Computed values

Ni2Si (space group No. 62), Li-for-Ni substitution (Li_{Ni}), most stable of the symmetry-inequivalent sites | PBEsol on r2SCAN geometries (remark: not checked against measurements) | heat of solution of lithium (references: bulk Li and bulk Ni): 0.45 eV
Nb4N3 (space group No. 139), La-for-Nb substitution (La_{Nb}), most stable of the symmetry-inequivalent sites, chemical-potential limits from the pure elements or the onset of spontaneous vacancies, other compounds neglected | RPBE on r2SCAN geometries (remark: not checked against measurements) | solution energy of La under Nb-rich conditions, relative to bulk La: 1.59 eV | solution energy of La under N-rich conditions, relative to bulk La: 0.22 eV
TiTaN2 (space group I41/amd), Si on N's site, an ordered alloy | RPBE on r2SCAN geometries (remark: not checked against measurements) | defect formation energy of dissolved Si, chemical potentials set by bulk Si and N2: 5.23 eV
PtAl2 (space group No. 225), Rh-for-Al substitution (Rh_{Al}) | PBEsol on r2SCAN geometries (remark: not checked against measurements) | heat of solution of rhodium (references: bulk Rh and bulk Al): 1.37 eV